We ran r2SCAN meta-GGA on the Σ7(321)[-111] symmetric tilt GB of CsCl-type NiAl with Al replacing Ni (1.09 solutes per nm² of boundary) (remark: not checked against measurements) and found that its segregation energy at the most favourable site relative to the corresponding bulk NiAl site, negative if bound is -0.89 eV.